Computed values

When brookite-phase TiO<sub>2</sub> with 2 gallium substituted for titanium and 1 oxygen vacancy for every 8 formula units (most stable arrangement identified, P1 cell fully relaxed at 0 GPa) is calculated with r2SCAN+rVV10 (remark: not checked against measurements; the brookite cell's phonons weren't tested), the average length of the bonds to titanium is 1.921 Å, the effective number of neighbours coordinating titanium is 5.4, the average length of the bonds to gallium is 1.918 Å and the effective number of neighbours coordinating gallium is 4.9.

We ran r2SCAN+rVV10 on the anatase polymorph of TiO<sub>2</sub> with substitution of 1 Ti by Sc and 1 O by F in every 8 formula units (lowest arrangement found, stress-free, space group Cmm2) (remark: not checked against measurements) and found that its average length of the bonds to titanium is 1.936 Å, its smallest nearest-neighbor distance around Ti is 1.846 Å, its effective number of neighbours coordinating titanium is 5.8, its greatest distance of any Ti atom from its ideal site is 0.19 Å, its average length of the bonds to scandium is 2.083 Å and its smallest nearest-neighbor distance around Sc is 2.012 Å.

We ran r2SCAN+rVV10 on rutile-type TiO<sub>2</sub> with 2 In on the Ti sublattice and 2 F on the O sublattice per 8-formula-unit cell (lowest arrangement found, stress-free, space group Amm2) (remark: not checked against measurements) and found that its average length of the bonds to titanium is 1.931 Å, its smallest nearest-neighbor distance around Ti is 1.822 Å, its effective number of neighbours coordinating titanium is 5.5, its greatest distance of any Ti atom from its ideal site is 0.28 Å, its average length of the bonds to indium is 2.144 Å and its smallest nearest-neighbor distance around In is 2.133 Å.

When (Sc, Ta) co-doped anatase TiO<sub>2</sub> (1 Sc_Ti + 1 Ta_Ti in 16 f.u.) (minimum-energy arrangement among those tried, cell and ions relaxed to zero stress, Pmm2) is calculated with r2SCAN+rVV10 (remark: not checked against measurements), the average length of the bonds to titanium is 1.948 Å, the smallest nearest-neighbor distance around Ti is 1.881 Å, the effective number of neighbours coordinating titanium is 5.9, the greatest distance of any Ti atom from its ideal site is 0.10 Å, the average length of the bonds to scandium is 2.046 Å and the smallest nearest-neighbor distance around Sc is 2.010 Å.

We ran r2SCAN+rVV10 on rutile-phase TiO<sub>2</sub> containing 2 Y and 1 Mo in place of Ti atoms per 8 formula units (stress-free Imm2 phase, lowest-energy configuration sampled) (remark: not checked against measurements) and found that its average length of the bonds to titanium is 1.919 Å, its smallest nearest-neighbor distance around Ti is 1.785 Å, its effective number of neighbours coordinating titanium is 5.1, its greatest distance of any Ti atom from its ideal site is 0.44 Å, its average length of the bonds to molybdenum is 1.787 Å and its smallest nearest-neighbor distance around Mo is 1.744 Å.

We ran r2SCAN+rVV10 on anatase (TiO<sub>2</sub>)_8 containing 2 substitutional Si at Ti positions (one quasirandom arrangement, vanishing stress tensor, sp. gr. C2/m) (remark: not checked against measurements) and found that its average length of the bonds to titanium is 1.936 Å, its effective number of neighbours coordinating titanium is 5.9, its average length of the bonds to silicon is 1.799 Å and its effective number of neighbours coordinating silicon is 6.

When rutile TiO2 with 1 Pb for Ti and 1 O vacancy in 12 formula units (lowest arrangement found, stress-free, space group Pm) is calculated with r2SCAN+rVV10 (remark: not checked against measurements; the rutile cell is partly reconstructed; the rutile cell can't hold a distortion that may lower it), the average length of the bonds to titanium is 1.935 Å, the smallest nearest-neighbor distance around Ti is 1.727 Å, the effective number of neighbours coordinating titanium is 5.4, the greatest distance of any Ti atom from its ideal site is 0.40 Å, the average length of the bonds to lead is 2.294 Å and the smallest nearest-neighbor distance around Pb is 2.183 Å.

When rutile TiO2 with 4 Ta for Ti and 1 Ti vacancy in 12 formula units (lowest arrangement found, stress-free, space group Pm) is calculated with r2SCAN+rVV10 (remark: not checked against measurements; the rutile cell can't hold a distortion that may lower it), the average length of the bonds to titanium is 1.947 Å, the smallest nearest-neighbor distance around Ti is 1.813 Å, the effective number of neighbours coordinating titanium is 5.6, the greatest distance of any Ti atom from its ideal site is 0.16 Å, the average length of the bonds to tantalum is 1.965 Å and the smallest nearest-neighbor distance around Ta is 1.843 Å.

When rutile-phase TiO<sub>2</sub> containing 1 Be and 1 W in place of Ti atoms per 8 formula units (most stable arrangement identified, P1 cell fully relaxed at 0 GPa) is calculated with r2SCAN+rVV10 (remark: not checked against measurements; the rutile cell is partly reconstructed), the average length of the bonds to titanium is 1.931 Å, the smallest nearest-neighbor distance around Ti is 1.776 Å, the effective number of neighbours coordinating titanium is 5.4, the greatest distance of any Ti atom from its ideal site is 0.26 Å, the average length of the bonds to tungsten is 1.895 Å and the smallest nearest-neighbor distance around W is 1.766 Å.

When TiO<sub>2</sub>:La (rutile, 2 La_Ti + 1 V_O in 8 f.u.) ((101) film strained to lattice-match SnO<sub>2</sub>, minimum-energy configuration among those sampled, P1 space group) is calculated with r2SCAN+rVV10 (remark: not checked against measurements; the rutile cell is probably only metastable; the rutile cell is partly reconstructed; for one orientation of the dopants), the average length of the bonds to titanium is 1.880 Å, the smallest nearest-neighbor distance around Ti is 1.722 Å, the effective number of neighbours coordinating titanium is 4.7, the greatest distance of any Ti atom from its ideal site is 0.75 Å, the average length of the bonds to lanthanum is 2.422 Å and the smallest nearest-neighbor distance around La is 2.311 Å.

We ran r2SCAN+rVV10 on TiO<sub>2</sub> (rutile) ((110) film strained 25% of the way to the lattice of MoO2, space group Imma) (remark: not checked against measurements) and found that its average length of the bonds to titanium is 1.949 Å, its smallest nearest-neighbor distance around Ti is 1.887 Å, its effective number of neighbours coordinating titanium is 5.9, its greatest distance of any Ti atom from its ideal site is 0.09 Å and its greatest distance of any O atom from its ideal site is 0.01 Å.

We ran r2SCAN+rVV10 on anatase (TiO<sub>2</sub>)_8 containing 1 substitutional Zr at Ti positions (biaxially strained (001) film, ε = 0%, space group P-42m) (remark: not checked against measurements) and found that its average length of the bonds to titanium is 1.949 Å, its smallest nearest-neighbor distance around Ti is 1.898 Å, its effective number of neighbours coordinating titanium is 5.9, its greatest distance of any Ti atom from its ideal site is 0.08 Å, its average length of the bonds to zirconium is 2.060 Å and its smallest nearest-neighbor distance around Zr is 2.036 Å.